Computed values

- wurtzite AlN alloyed with Lu at 16.7% of the cation sites, cell relaxed to zero stress, single Al₄₀Lu₈N₄₈ SQS, all units switched together via the layered hexagonal phase: r2SCAN (remark: the same calculation in r2SCAN+rVV10 missed its lab check; real films switch at far lower fields) intrinsic coercive field from max. dE/dP along the path, forward switching 26.4 MV/cm, homogeneous-switching coercive field from the path's steepest slope, backward 26.2 MV/cm
- wurtzite GaN alloyed with Sc at 8.33% of the cation sites, biaxially strained (-1%) (0001) film, single Ga₄₄Sc₄N₄₈ SQS, coherent polarization reversal through the layered hexagonal phase: PBEsol (remark: the same calculation in r2SCAN+rVV10 missed its lab check; real films switch at far lower fields) intrinsic coercive field from max. dE/dP along the path, forward switching 42.1 MV/cm, homogeneous-switching coercive field from the path's steepest slope, backward 42.3 MV/cm